RPBE predicts that interstitial nitrogen at the (011) twin boundary in NiSi (MnP structure type) (1 solute atom per 0.66 nm²) (remark: not checked against measurements) has an E$_{seg}$ at the most stable site, relative to a bulk NiSi interstitial site (negative = bound) of -0.20 eV.